Simulation summary

formula; symmetry; theory; remark; total magnetic moment per atom [μ_B/atom]
CCl2Zr2; R-3m, no. 166; r²SCAN+rVV10; -; 0.00
RhIr; Fd-3m; DFT (r2SCAN); -; 0.00
Cr2F15Li9; Cm, no. 8; r²SCAN+U; the magnetic order is undecided; 0.23
ZrOSe; P4/nmm; DFT (r2SCAN); -; 0.00
LaSbSc; I4/mmm, no. 139; DFT (r2SCAN); -; 0.60
B4NbTi2; Pmm2, no. 25; DFT-PBEsol; -; 0.00
monoclinic O3RbTa; -; DFT (r2SCAN); -; 0.00
Cd3Cl4S; P3m1, no. 156; r²SCAN+D4; -; 0.00
Mg2PdB2; P-6m2; DFT (r2SCAN); -; 0.00
LuSbZr; I4/mmm, no. 139; r²SCAN+rVV10; -; 0.00
La3NpO8; C2/c; DFT (r2SCAN); -; 0.00
SiYZn; P63/mmc, no. 194; DFT (r2SCAN); -; 0.00
CdCuSb; F-43m, no. 216; r²SCAN+rVV10; -; 0.00
As2Mn2Zn; C2/m, no. 12; r²SCAN+rVV10; -; 0.00
BaBe2Cl6; C2; DFT (r2SCAN); -; 0.00
In2Te3Tl2; R-3m, no. 166; r²SCAN+rVV10; -; 0.00